According to PET-MAD-S 1.6 (machine-learned potential), the (1 0 0) facet of VTe4 (space group P4/mcc, tetragonal) (6.4 Å thick film) has an E_surf of 0.04 J/m².
According to PBEsol, Mg-site In (InMg) in MgGa2 (space group I4/mmm, tetragonal) (on 1 of 9 sublattice sites) has a near-Fermi-level density of states (DOS, window half-width ≈ 0.4 eV) of 0.403 states/eV per atom.
According to HSE06, Al2Fe25 (space group R-3m) (far pair) (remark: doubtful: it includes the strain energy of another functional's geometry) has a pair binding energy (negative = bound) of 50.59 eV.
At the r²SCAN level, the (11-20) facet of YAgAl4Ge2 (space group R-3m, rhombohedral) (4.2 Å thick film) shows a work function of 4.26 eV.
According to optPBE-vdW, the (100) surface of In4AlP4As (space group I-4m2) (8.3 Å film) (remark: doubtful: it includes the strain energy of another functional's geometry) has an E_surf of 0.71 J/m².
At the HSE03 level, the (110) surface of MnRh5In4 (space group P4/mmm) (8.9 Å film) shows a magnetic moment of 0.49 μB per atom.
According to rev-vdW-DF2, TiNb2Si2 (space group P4/mbm, tetragonal) has a near-Fermi-level density of states (DOS, window half-width ≈ 0.4 eV) of 0.388 states/eV per atom.
According to vdW-DF-cx, the (11-20) facet of MgZnSSe (space group R3m, rhombohedral) (6.0 Å thick film) (remark: doubtful: it includes the strain energy of another functional's geometry) has an E_surf of 0.70 J/m².
According to BLYP, the (0 0 1) facet of La3Pt4Ge2 (space group C2/m, monoclinic) (16.5 Å thick film) has a near-Fermi-level density of states (DOS, window half-width ≈ 0.2 eV) of 0.582 states/eV per atom.
At the r²SCAN level, Zn-site Cd (CdZn) in Y2Co2Zn (space group P4/mbm, tetragonal) (on 1 of 6 sublattice sites) shows a spin polarization near the Fermi level of -34.45 %.
According to optB88-vdW, Ti3Pt (space group Pm-3n) has a near-Fermi-level density of states (DOS, window half-width ≈ 0.4 eV) of 1.270 states/eV per atom.
According to LDA, Ga-site Pb (PbGa) in Ag2Ga2S3Te (space group C2, monoclinic) (on 1 of 8 sublattice sites) (remark: doubtful) has a net μ_spin per cell of 0.095 μB and a largest on-site spin moment of 0.009 μB.
According to HSE06+D3(BJ), Cl substituting for S (next to 2 Mo and 1 Nb) in NbMo3S3Se5 (space group Cm) (1 in 6) has a substitutional energy of -0.28 eV.
According to HSE06, the (010) surface of Hf6In5Sb (space group Cmmm) (13.2 Å film) has a calculated energy band gap of 0.00 eV.
At the r²SCAN level, the (0 1 0) facet of Mg3SeTe2 (space group Cc, monoclinic) (6.7 Å thick film) shows a calculated energy band gap of 2.81 eV.
According to LDA, In-site Pb (PbIn) in InAl3P3Sb (space group Pmm2, orthorhombic) (on 1 of 4 sublattice sites) has a calculated ε(lowest unoccupied) − ε(highest occupied) of 0.000 eV and a calculated max. energy gap near EF of 0.215 eV.